Computed values

Formula  System  Theory  Remark  Length of the new H-Ti bond in the product [Å]
amorphous TiO2 surface bearing 4.1 OH groups per nm²  reaction C4H9S* + H2 → BuSH + H* at a full inhibitor layer of butanethiol (bound by BuSH + OH* → C4H9S* + H2O; 2.7 per nm²), 1.46 nm² surface unit cell  r²SCAN+rVV10  one patch of a glass that a learned potential made  1.71